Computed values

## polar orthorhombic (Pca21) ZrO2 with Ga on 6.25% of the cation sites, Sc on 6.25% of the cation sites and compensating vacancies on 3.12% of the O sites, stress-free, one quasi-random Zr28Ga2Sc2O62 cell
DFT (r2SCAN) results
remark: not checked against measurements; the polar phase is strongly distorted; uncertain, as one strain is very soft
B_H: 188 GPa
Hill-averaged shear modulus: 73 GPa

## ZrO₂:In (Pca2₁, 12.5% cation-site substitution, 3.12% of O sites vacant for charge balance), zero stress, one Zr₂₈In₄O₆₂ SQS supercell, coherent switching, oxygen moving across the cation planes, Pbcm pathway
r²SCAN+rVV10 results
transition-state cell volume normalised by the number of cation sites: 33.61 Å^3
calculated bandgap energy (at the transition state): 3.71 eV

## amorphous InGaZnO4 of low density (5.24 g/cm³), O atom (bonded to 1 In and 2 Ga; 2.91 Å from the defect) at an O vacancy holding one H (charge +1; as H on metal; the missing O was bonded to 1 Ga and 2 Zn; nearest metals Ga at 1.9 Å, Zn at 2.1 Å, Zn at 2.2 Å, Zn at 3.0 Å and Ga at 3.0 Å)
LAK on r²SCAN geometries results
remark: such values missed their lab check; a learned potential made the glass; includes a lasting rearrangement of the glass
¹⁷O quadrupole coupling constant (C_Q): 5.44 MHz

## α-cristobalite SiO₂(101) surface with 4.9 single silanol groups per nm², N atom (in C12H31MoN4; bonded to H, C and Mo; accepting an H bond from O) of the adsorbed product of the step O-H* + Mo(NtBu)2(NMe2)2 → O-Mo(NtBu)(NHtBu)(NMe2)2*, surface concentration Γ = 0.61 nm⁻²
r²SCAN ΔSCF on r²SCAN+rVV10 geometries results
remark: its lab check passed, but had no case like this; the product may have lower forms
N 1s binding energy (referenced to the vacuum level of the adsorbate-free surface, calibrated to one measured line): 403.02 eV

## monoclinic HfO₂, Pb at the Hf position, net spin moment: 0 μB for charge 0, 1 μB for charge -1
DFT (r2SCAN) results
remark: one charge is never the lowest (negative U); the host also self-traps holes; such energies were too low in their lab check
classical (Franck-Condon) emission energy for radiative hole capture at charge -1: 1.52 eV
vertical optical ionization energy, hole to the valence band, initial charge state 0: 3.64 eV

## SiH on Cu(111), in-plane cell area 0.9 nm²
rev-vdW-DF2 results
eΦ at an adsorbate coverage of 1.1 per nm²: 4.88 eV
average QTAIM (Bader) charge per adsorbate at 1.1 nm⁻²: 0.27 e
eΦ at an adsorbate coverage of 4.4 per nm²: 4.65 eV
average QTAIM (Bader) charge per adsorbate at 4.4 nm⁻²: 0.08 e
eΦ at an adsorbate coverage of 6.7 per nm²: 4.70 eV
average QTAIM (Bader) charge per adsorbate at 6.7 nm⁻²: 0.06 e

## *CH₃CH(CH₃)OH → *CH₃CH(CH₂)OH + *H on CO*-precovered Rh(111), 9.9 CO* nm⁻², in-plane cell area 1.01 nm²
r²SCAN+rVV10//rev-vdW-DF2 results
remark: the same calculation in rev-vdW-DF2 missed its lab check on clean surfaces' barriers; the slab's lower magnetic state isn't used
activation barrier relative to the adsorbed reactant: 0.75 eV
ΔΔE_TS (covered − clean, each vs. gas phase): 0.12 eV

## reaction Mo(CH3C(CH2)(CH3)N)* → Mo* + CH3C(CH2)(CH3)N* on Si-terminated tetragonal MoSi2(112)
RPBE//rev-vdW-DF2 results
remark: this method puts whole depositions too far uphill; the surface itself rearranges
energy change of the surface reaction, each species adsorbed on its own: 0.33 eV

## pair of neutral Sc and Sn atoms in vacuum, lowest electronic state found, unrestricted calculation
scalar-relativistic r²SCAN results
⟨S²⟩ at 0.6 Å: 3.76
⟨S²⟩ at 0.7 Å: 3.76
⟨S²⟩ at 0.8 Å: 3.77
⟨S²⟩ at 0.9 Å: 3.77
⟨S²⟩ at 1 Å: 3.77
⟨S²⟩ at 1.1 Å: 3.77

## amorphous In-Ga-Zn oxide (In:Ga:Zn = 2:2:1), O atom (bonded to 1 In and 2 Ga at 1.88 to 2.18 Å), defect-free, quenched sample 2
HSE06 on r²SCAN geometries results
remark: such values missed their lab check; a learned potential made the glass
¹⁷O quadrupole coupling constant (C_Q): -4.45 MHz

## hcp Ru(0001) / W-terminated W5Si3-type W5Si3(110) junction, from bottom to top, interface supercell of 16:3 surface cells, strain no more than 0.9%, close-packed rows 9° off those of the crystal before
DFT (r2SCAN) results
remark: this method missed its lab check; an idealized interface; a lower structure may exist
adhesion work of W₅Si₃ atop Ru: 5.35 J m-2

## bare Cu2O(111), ordered monolayer of the sulfonic acid C10H5F17O3S (R-SO3H → RSO3* + H*, R = 1H,1H,2H,2H-perfluorodecyl, H* on a surface anion), 2.15 molecules per nm², 2 per cell
optB88-vdW on rev-vdW-DF2 geometries results
remark: this kind of calculation missed its lab check; such changes were mostly too negative; a non-stoichiometric surface may be more stable; includes a rearrangement of the surface
ΔWF upon coating (vacuum-level offset, band bending not included): -0.01 eV

## reaction Ru(tmm)(CO)3* → Ru(CH2C(CH)CH2)(CO)3* + H* on Ru(0001) precovered with 7.5 H per nm², 1.59 nm² cell, tmm: trimethylenemethane
RPBE//rev-vdW-DF2 results
remark: an adsorbed state may be short-lived
activation barrier relative to the adsorbed reactant: 0.33 eV

## iPrOH adsorbed on Si(100)-(2×1), with one Cl on each dimer atom, coverage 0.85 per nm², intact
r²SCAN+rVV10 results
deformation energy of the substrate: 0.00 eV
deformation energy of the adsorbate: 0.00 eV
interaction energy between the distorted adsorbate and distorted surface: -0.29 eV
change in nonlocal dispersion energy on adsorption: -0.18 eV

## bare MgO (100) substrate, surface Mg atom (bonded to 5 O, and to Cl of the adsorbate; 0.1 Å above the adsorbate-free surface's top heavy atom; one of 4 alike) beside intact adsorbed ZrCl4, surface concentration Γ = 0.71 nm⁻²
PBEsol ΔSCF on r²SCAN+rVV10 geometries results
remark: its lab check passed, but had no case like this; its calibration, in a metal, may not carry over; a bond of the surface opens
Mg 2p3/2 binding energy (referenced to the vacuum level of the adsorbate-free surface, calibrated to one measured line): 53.88 eV

## Ti(CH3CH(CH3)O)4 adsorbed on N/Ti-terminated TiN(100)
r²SCAN+rVV10//rev-vdW-DF2 results
remark: the same calculation in rev-vdW-DF2 missed its lab check on binding energies
harmonic Gibbs free energy of adsorption at 10 Pa and 200 °C: -2.73 eV
harmonic Gibbs free energy of adsorption at 10 Pa and 300 °C: -2.34 eV
harmonic Gibbs free energy of adsorption at 10 Pa and 400 °C: -1.95 eV

## sapphire (Al₂O₃), P at the O position, spin-1/2 center with charge 0 and roughly C2 symmetry
PBEsol on HSE06 geometries results
combined contribution of all aluminum atoms to the net spin magnetisation: 0.11 electrons
combined contribution of all oxygen atoms to the net spin magnetisation: 0.30 electrons
combined contribution of all phosphorus atoms to the net spin magnetisation: 0.59 electrons

## gaseous YH3
PBE0-D3(BJ) results
d(Y-H), centre to ligand: 1.976 Å
intrinsic atomic orbital charge on the central Y: 1.27 e
QTAIM charge on the central Y: 2.02 e

## bare (110)-oriented tungsten surface, Si atom (in ClSi; bonded to Cl, and to 3 W of the surface) of the adsorbed product of the step SiH2Cl2 → SiH2Cl* + Cl*, surface concentration Γ = 0.88 nm⁻²
RPBE ΔSCF on r²SCAN+rVV10 geometries results
remark: not checked against measurements; the product may have lower forms
Si 2p3/2 core-level shift relative to Si bonded to 2 H and 2 Cl in gas-phase SiH₂Cl₂ after adding the work function of the adsorbate-free surface: -3.59 eV

## bare Ge(001)-2×1 surface, reaction Si2H6(g) → Si2H5* + H* (dissociative adsorption) at the two atoms of one dimer (bare Ge and bare Ge), A = 2.56 nm² per surface cell
r²SCAN+rVV10 results
remark: not checked against measurements
reactant adsorption energy (negative if bound): -0.54 eV
overall reaction energy, from the separated reactants to the product: -1.79 eV

## amorphous In-Ga mixed oxide with a molar In-to-Ga ratio of 1:1, In atom (bonded to 5 O; 3.39 Å from the defect) at an O vacancy holding one H (charge +1; as H on metal; the missing O was bonded to 2 In and 2 Ga; nearest metals In at 2.2 Å, Ga at 2.4 Å, Ga at 2.4 Å, In at 2.8 Å and Ga at 3.4 Å)
DFT (r2SCAN) results
remark: not checked against measurements; a learned potential made the glass; without the cell's charged background, about 0.2 eV higher per unit of positive charge; with the core hole its sign may differ
initial-state contribution to the In 1s binding energy shift from the average over In atoms in the defect-free film: 0.03 eV
initial-state In 1s core-level shift (CLS) from the same atom's binding energy in the pristine structure: -0.12 eV

## gas-phase dissociative ionization e⁻ + HfCl4(PMe3) → HfCl4 + PMe3⁺ + 2 e⁻
ωB97M-V//ωB97X-D3(BJ) results
remark: not checked against measurements
thermodynamic threshold energy at 0 K: 8.84 eV

## amorphous In-Ga oxide (In:Ga = 3:1), O atom (bonded to 4 In; 3.26 Å from the defect) at interstitial H (charge -1; as a hydroxyl; nearest metals Ga at 2.5 Å, In at 2.6 Å, In at 2.9 Å, Ga at 3.0 Å and In at 3.1 Å)
DFT (r2SCAN) results
remark: such values missed their lab check; a learned potential made the glass; metals trap two of the electrons, and in HSE06 such forms are almost never as stable as charge +1
¹⁷O quadrupole coupling constant (C_Q): -3.27 MHz
quadrupolar asymmetry parameter η_Q: 0.34

## threefold-coordinated As with a dangling bond, bonded to one As, one Ga and one In, near the interface of Al₂O₃ on the As-terminated In₀.₅Ga₀.₅As(001) surface, 1.4 Å into the In0.5Ga0.5As from interface 2, the lower As-terminated (001) face of In0.5Ga0.5As against Al2O3, total charge -1, reaction: As-H + H in a bond of the channel → bare As + H2
HSE06 + transition-state theory with a kT/h prefactor results
remark: one path at one site in one model; the bonds that change differ from those named; not checked against measurements
order of magnitude, log10(k/s⁻¹), of the forward rate with zero-point vibrational energy correction at 125 °C: -2.8
order of magnitude, log10(k/s⁻¹), of the forward rate with zero-point vibrational energy correction at 400 °C: 3.8
log10(k_reverse [s⁻¹]) at 125 °C, incl. ZPE: -1.8
log10(k_reverse [s⁻¹]) at 400 °C, incl. ZPE: 4.4

## elementary step SiH₂I₂* → SiHI₂* + H* at the Co/Si-terminated (110) surface of CoSi₂
harmonic transition-state theory on RPBE//rev-vdW-DF2 results
remark: it probably has a faster way to split; no saddle was found on the path
log10 of the forward rate constant in s⁻¹ at 200 °C: 12.4
log10 of the forward rate constant in s⁻¹ at 300 °C: 12.6
log10 of the forward rate constant in s⁻¹ at 400 °C: 12.8
base-10 logarithm of the per-site reverse rate constant in s⁻¹ at 300 °C and unit coverages: 6.2
base-10 logarithm of the reactive sticking coefficient at 300 °C: -5.1

## Si₂* cracking to 2 atomic Si* on an Al₃Sc(111) slab with an Al/Sc mixed termination
r²SCAN+rVV10//rev-vdW-DF2 results
remark: the same calculation in rev-vdW-DF2 missed its lab check; the saddle has no imaginary mode on a rigid slab; the barrier may be too low, as DFT didn't follow the whole path
activation barrier relative to the adsorbed reactant: 0.00 eV

## AlSb, Ge at the Sb position, defect charge -1, conc. 1E20 cm-3, temp. 300 K, relaxation-time approx., w/o free-carrier scattering
PBEsol (partly with r²SCAN force constants) + T-matrix and Boltzmann transport results
remark: the same calculation in r2SCAN missed its lab check on dopants that give free carriers; the defect's scattering is probably a little low
vibrational frequency below which modes carry 50% of the phonon heat flux: 1.2 THz
phonon MFP at 50% thermal conductivity accumulation: 490 nm

## 4H-SiC (space group P63mc), interstitial H, 4H polytype, charge -1, no free-carrier scattering, 1e20 defects/cm³, averaged over directions
r²SCAN + T-matrix and Boltzmann transport results
remark: this method missed its lab check on dopants that give free carriers; the defect's scattering is probably a little low
relative reduction in κ_ph (300 K): 37 %
300 K thermal resistivity rise due to defects: 1.3 m K/kW

## NH₂/NH-terminated β-Si₃N₄(0001) with 6.0 NH₂ nm⁻² and 6.0 NH nm⁻², Mo atom (in F5Mo; bonded to 5 F, and to N of the surface) of the adsorbed product of the step N-H* + MoF6 → N-MoF5* + HF, surface concentration Γ = 0.67 nm⁻²
r²SCAN on r²SCAN+rVV10 geometries results
remark: the product may have lower forms; less sure, as electrons probably drifted into a level that the hole pulls down
net Bader charge of the core-ionized molybdenum atom, core-hole charge included: 2.64 e
ΔN_Bader of the adsorbate (core-hole state minus ground state, overestimates charge transfer): 0.73

## tetragonal LuCu₂Si₂ (space group I4/mmm, #139), r2SCAN-relaxed structure
DFT (r2SCAN) results
Fermi velocity averaged over the Fermi surface: 8.76 ×10⁵ m/s

## binding of C₄H₄O₅²⁻ to [Zn(H₂O)₆]²⁺ yielding [Zn(C₄H₄O₅)(H₂O)₅] + H₂O in aqueous solution, ligand, in any protonation state: L-malate
r²SCAN-D4/SMD//B3LYP-D4 with 12 explicit outer waters results
remark: the same calculation in ωB97M-V/SMD missed its lab check; the method's mean absolute error on like measurements is 1.9 log units
lg K for complex formation at 25 °C: 7.8

## an O vacancy near the interface of amorphous SiO2 on amorphous InGaZnO4 (model 2), 4.4 Å into the amorphous SiO2 from interface 2, at a site bonded to 2 Si
hybrid DFT (HSE06) results
remark: one site in one model
spin-only total magnetic moment of the supercell, charge state 0: 0.00 μ_B
closest Si–Si distance across the vacancy at charge 0: 2.39 Å